{"compound": "amorphous form of InGaZnO₄", "system": "O atom (neighbours Ga at 1.82 Å (which has 4 O), Zn at 1.90 Å (4 O), Zn at 2.05 Å (4 O); 2.6 Å from the defect) at interstitial H (charge -1; as H on metal; nearest metals In at 1.8 Å, In at 1.9 Å, Ga at 3.1 Å, Ga at 3.2 Å and Zn at 3.4 Å)", "method": "r²SCAN ΔSCF", "remark": "not checked against measurements; a learned potential made the glass; usually not the lowest form at this charge; includes a lasting rearrangement of the glass; without the cell's charged background, about 0.2 eV higher per unit of positive charge", "ΔBE(O 1s) relative to the O mean in the defect-free film [eV]": -0.12}